Calculated properties

When an O atom (bonded to 1 Ga and 3 Zn; 3.98 Å from the defect) at an O vacancy holding one H (charge -1; as H on metal; the missing O was bonded to 1 Ga and 3 Zn; nearest metals Ga at 1.7 Å, Zn at 1.9 Å, Zn at 2.1 Å, Zn at 2.3 Å and Ga at 3.5 Å) in amorphous Ga-Zn oxide (Ga:Zn = 1:2) is calculated with r2SCAN (remark: not checked against measurements; a learned potential made the glass; metals trap two of the electrons, and in HSE06 such forms are almost never as stable as charge +1; without the cell's charged background, about 0.2 eV higher per unit of positive charge; with the core hole its sign may differ), the initial-state O 1s binding-energy shift (relative to its element's mean in the defect-free film) is 0.71 eV and the initial-state O 1s binding-energy shift (relative to the same atom without the defect) is -0.06 eV.
We ran RPBE-D3//r²SCAN+rVV10 on clean monoclinic HfO₂(1̄11) substrate after SiBr₄ adsorption (molecularly adsorbed at 0.76 per nm²) (remark: not checked against measurements; at best metastable, as a reacted form is lower in r2SCAN+rVV10; a bond of the surface opens) and found that its adsorption energy (negative if bound) is -0.80 eV.
We ran PBE0-D3(BJ)//ωB97X-D3(BJ) on a ligand-transfer intermediate in the gas-phase reaction ReF₆ + AlH₃ → ReHF₅ + AlH₂F (doublet (S = 1/2), with the breaking bond not yet broken and the forming bond already formed) (remark: not checked against measurements; strong spin-orbit coupling is left out) and found that its enthalpy at 298 K relative to the separated reactants is -115.4 kJ/mol.
When gaseous Ti(CF3)4 (name: tetrakis(trifluoromethyl)titanium) is calculated with ωB97M-V//ωB97X-D3(BJ) (remark: not checked against measurements; probably too low, as the hole spreads too widely), the vertical ionization energy is 11.62 eV.
We ran harmonic transition-state theory on optB88-vdW//rev-vdW-DF2 on the reaction SiH2Cl2* → SiHCl2* + H* on Si-terminated MnP-type RhSi(011) (axes b < a < c) precovered with 4.4 PF3 per nm² (simulation cell of 1.58 nm² in the surface plane) (remark: the same calculation in rev-vdW-DF2 missed its lab check on clean surfaces' barriers) and found that its log10 of the forward rate constant in s⁻¹ (200 °C) is 5.6, its log10 of the forward rate constant in s⁻¹ (300 °C) is 6.5, its log10 of the forward rate constant in s⁻¹ (400 °C) is 7.2, its log10 of the backward rate constant in s⁻¹ (300 °C, per site at unit coverages) is 8.8 and its log10 of the reaction probability per collision from the gas (300 °C, if the layer doesn't block it) is -5.6.
We ran transition-state theory with Eckart tunneling on PW6B95-D3(BJ)//ωB97X-D3(BJ) on the Zn(C₂H₄)(C₂H₅) + CH₄ abstraction channel of the gas-phase Zn(C₂H₅)₂ + CH₃ reaction and found that its log10 of the rate constant in cm³ molecule⁻¹ s⁻¹ (100 °C, high-pressure limit) is -16.5, its log10 of the rate constant in cm³ molecule⁻¹ s⁻¹ (200 °C, high-pressure limit) is -15.8, its log10 of the rate constant in cm³ molecule⁻¹ s⁻¹ (300 °C, high-pressure limit) is -15.3 and its log10 of the rate constant in cm³ molecule⁻¹ s⁻¹ (400 °C, high-pressure limit) is -14.9.
When a Mn(B) center in c-boron nitride (total magnetic moment 2 μB for q = +2 and 1 μB for q = +1) is calculated with HISS (remark: such values missed their lab check), the vertical emission energy if radiative (electron capture at charge +2) is 5.86 eV, the vertical photoionization energy (electron release from charge +1) is 6.61 eV and the vertical photoionization energy (hole release from charge +2) is 0.79 eV.
We ran r²SCAN+rVV10 on the reaction O-TaCl4* + H2O → O-TaCl3(OH)* + HCl (co-reactant's ligand exchange; following O-H* + TaCl5 → O-TaCl4* + HCl; the grafted Ta is bonded to one O of the surface; one surface proton has also moved) on OH-covered a-Ta₂O₅ with 4.7 OH sites per nm² (periodic cell with a 1.27 nm² cross section) (remark: not checked against measurements; one patch of a glass that a learned potential made; the reference surface relaxed to a lower form) and found that its adsorption energy before reaction (negative if bound) is -0.99 eV, its reaction energy (from the separated reactants to the separated products) is 0.30 eV, its reaction energy (from the separated reactants to the separated products, at the best site found) is -0.03 eV, its reaction energy (from the separated reactants to the adsorbed products, before desorption) is -0.17 eV and its desorption energy of the gaseous product is 0.46 eV.
When a Pᵢ center in sinoite (disilicon dinitride oxide) (lowest-energy state along the hop path) is calculated with r2SCAN (remark: not checked against measurements), the lowest principal value of the elastic dipole (positive if it expands the crystal) (charge +1, Fermi level at the valence band top) is 0.0 eV, the middle principal value of the elastic dipole (positive if it expands the crystal) (charge +1, Fermi level at the valence band top) is 3.9 eV and the highest principal value of the elastic dipole (positive if it expands the crystal) (charge +1, Fermi level at the valence band top) is 9.7 eV.
We ran PBEsol on HfO₂ (polar orthorhombic, No. 29) doped with Mg and Nb on 3.12% and 6.25% of the cation sites respectively (zero stress, one Hf₂₉Nb₂MgO₆₄ special quasirandom structure (SQS)) and found that its mean static permittivity (at fixed strain) is 23.3, its static permittivity along the long axis a (at fixed strain) is 20.8, its static permittivity along b (at fixed strain) is 25.9 and its static permittivity along the polar axis c (at fixed strain) is 23.2.
We ran HSE06 on r²SCAN geometries on an O atom (bonded to 2 In, 1 Ga and 1 Zn; to 3 In and 1 Ga without the defect; 2.74 Å from the defect) at interstitial H (charge -1; as H on metal; nearest metals In at 1.9 Å, In at 2.1 Å, Ga at 2.3 Å, Ga at 2.6 Å and In at 2.8 Å) in a-InGaZnO (In:Ga:Zn = 10:1:1) (remark: such values missed their lab check; a learned potential made the glass; usually not the lowest form at this charge; the sign means little, as η is near 1) and found that its quadrupole coupling C_Q of ¹⁷O is 2.07 MHz.
When the reaction Al-O + NH3 → Al-NH2 + H-O of one molecule with one Al-O bond in glassy LaAlO₃ (for cleavage of one typical 1.81 Å bond between the Al under attack (bound to 4 O) and the departing O (bound to 2 Al and 2 La, at 94°, 97° and 158° to that bond)) is calculated with PBE0-D3(BJ) on r²SCAN+rVV10 geometries (remark: a learned potential made the glass), the computed gap of the cell at Γ (before the molecule comes) is 6.00 eV and the computed gap of the cell at Γ (with the molecule beside it, before it reacts) is 6.09 eV.
When initially bare Pd(111), after adsorbing 1.3 O per nm² (0.79 nm² cell) is calculated with r²SCAN+rVV10 (remark: its electronic state is in doubt; r2SCAN+rVV10's magnetism here may be an artefact), the mean Bader charge (added O bonded to 3 Pd, in an fcc hollow) is -0.74 e and the mean O-Pd bond length (added O bonded to 3 Pd, in an fcc hollow) is 1.978 Å.
We ran HSE06 on r²SCAN geometries on an O atom (bonded to 3 In and 1 Zn; 3.18 Å from the defect) at an O vacancy with one H 2.1 Å away (charge -1; as H on metal; the missing O was bonded to 2 Ga and 1 Zn; the metals nearest to the vacant site are Ga at 1.6 Å, Zn at 1.9 Å, Ga at 1.9 Å, Ga at 2.7 Å and Zn at 3.4 Å) in amorphous In-Ga-Zn oxide (In:Ga:Zn = 2:1:1) (remark: such values missed their lab check; a learned potential made the glass; it may ionize in a larger cell; metals trap two of the electrons, and in HSE06 such forms are almost never as stable as charge +1) and found that its quadrupole coupling C_Q of ¹⁷O is -3.00 MHz.
When an In atom (neighbours O at 2.08, 2.16, 2.17, 2.22, 2.27 and 2.30 Å; nearest metal Zn at 3.01 Å; 4.14 Å from the defect) at an O vacancy with one H 2.1 Å away (charge 0; as H on metal; the missing O was bonded to 2 In and 1 Zn; the metals nearest to the vacant site are In at 2.1 Å, In at 2.1 Å, Zn at 2.4 Å, Zn at 3.6 Å and Zn at 3.6 Å) in reduced-density amorphous InGaZnO₄ (ρ = 5.53 g cm⁻³) is calculated with r2SCAN (remark: a learned potential made the glass; the structure isn't a minimum in HSE06; it may ionize in a larger cell; this form is never the stable one in HSE06), the net s spin on the atom (in its PAW sphere) is 0.005 electrons, the net p spin on the atom (in its PAW sphere) is 0.003 electrons and the net d spin on the atom (in its PAW sphere) is 0.001 electrons.
We ran HISS on a Si dangling bond (backed by two Si and one O) with added F near the interface of HfO2/SiO2 on Si(001) (model 2) (0.6 Å into the Si from interface 1, the upper (001) face of Si against SiO2) (remark: one site in one model; shallow levels aren't counted; a lower structure may be missing) and found that its stable charge across the gap of Si is 0.00 e.
We ran HSE06 on r²SCAN geometries on an O atom (bonded to 2 In and 2 Zn; 1.99 Å from the defect) at interstitial H (charge -1; as a hydroxyl; nearest metals Zn at 2.5 Å, Zn at 2.6 Å, Zn at 2.6 Å, In at 2.7 Å and In at 2.7 Å) in a-InZnO (In:Zn = 1:2) (remark: such values missed their lab check; a learned potential made the glass; it may ionize in a larger cell; metals trap two of the electrons, and in HSE06 such forms are almost never as stable as charge +1; includes a lasting rearrangement of the glass) and found that its quadrupole coupling C_Q of ¹⁷O is 2.77 MHz.
We ran r2SCAN on P substituting for B at the B core of a 30° Shockley partial in cubic boron monophosphide (BP) in F4̄3m (Burgers vector 1/6⟨112⟩, line along ⟨110⟩, glide plane (111), core structure: glide set, with its core atoms paired along the line, one defect per 12.8 Å of line) (remark: not checked against measurements) and found that its transition level above the bulk valence band (+2/+1, in the bulk) is 0.80 eV and its transition level above the bulk valence band (+1/0, in the bulk) is 1.17 eV.
When a C atom (bonded to H, 2 C and Zr; one of 5 alike) of intact adsorbed ZrCp(NMe2)3 on bare C54-TiSi2(001) (coverage 0.64 per nm²) is calculated with PBEsol ΔSCF on r²SCAN+rVV10 geometries (remark: its lab check passed, but had no case like this; the thin slab distorts; the surface is metastable, as it has a lower form; at best metastable, as a reacted form is lower; a charge-transfer final state, so the main line may lie higher), the core-level C 1s binding energy (from the Fermi level, calibrated to one measured line) is 285.28 eV.
We ran HSE06 ΔSCF on r²SCAN geometries on a nearest-neighbor N(O)–Y(Zr) pair in ordered Hf₀.₅Zr₀.₅O₂ in Pc (polar orthorhombic phase, Hf and Zr in alternate (001) planes, charge +2, on the O site with 2 Hf at 2.04 to 2.13 Å and 1 Zr at 2.17 Å, atom: Hf with 6 O at 2.08 to 2.22 Å and 1 N at 2.27 Å, 2.2 Å from the defect) (remark: such values missed their lab check, which had only other elements; the frozen core may make Hf's shifts 10 to 20% too large) and found that its core-level Hf 4f binding-energy shift (relative to the perfect crystal) is 0.20 eV.
When hexafluorobutadiene adsorbed on α-cristobalite SiO2(101) with 4.9 F per nm² (coverage 0.61 per nm², intact) is calculated with HSE06-D3//r²SCAN+rVV10 (remark: not checked against measurements), the adsorption energy (negative if bound) is -0.36 eV.
When an Auᵢ center in 4H-carborundum in P6₃mc (4H polytype, charge +1, on the Si site with 4 C at 1.89 to 1.90 Å, atom: Si with 4 C at 1.83 to 1.95 Å, 1 Au at 2.27 Å and 5 Si at 2.41 to 2.56 Å, part of the defect) is calculated with r²SCAN ΔSCF (remark: such values missed their lab check; the frozen core may make Si's shifts 10 to 20% too large), the core-level Si 2p binding-energy shift (relative to the mean over Si's sites in the perfect crystal) is 1.75 eV, the initial-state part of the Si 2p shift (relative to the mean over Si's sites in the perfect crystal) is 1.96 eV and the final-state (screening) part of the Si 2p shift (relative to the mean over Si's sites in the perfect crystal) is -0.21 eV.
We ran PBEsol on HSE06 geometries on a Cr(Sn) center in rutile stannic oxide (charge -1, spin 3/2, about D2h symmetry, nucleus: Sn with 6 O at 2.04 to 2.09 Å, 3.68 Å from the atom with the most spin, mean of 4 alike) (remark: not a gapped ground state in this method) and found that its net spin on the atom (in its Voronoi cell) is 0.006 electrons.
When one S atom captured by the Ti monovacancy in hexagonal pentatitanium trisilicide (Ti₅Si₃) in P6₃/mcm (minimum-energy V_Ti site, S neighbors: 5 Ti) is calculated with PBEsol on rescaled r²SCAN geometries (remark: not checked against measurements; includes the vacancy's move to another kind of site; a site further from the vacancy may bind it more), the binding energy of interstitial S to the vacancy (positive if they attract, without zero-point energy) is -0.55 eV and the binding energy of interstitial S to the vacancy (positive if they attract, with zero-point energy from r2SCAN) is -0.55 eV.